Q: What does PBEsol+SOC give for ScCo3Al4 (Im-3m, #229) (remark: doubtful: it includes the strain energy of another functional's geometry)?
A: The formation energy referenced to the Pm-3m phases of ScAl and CoAl is 353.2 meV atom⁻¹.